Calculated properties

DFT-HSE06 run on K3HP2O6F2 in Cc, No. 9 finished: calculated energy band gap = 6.98 eV
DFT-r2SCAN run on Ru4Ir5 in I4/mmm finished: bulk elastic modulus = 363 GPa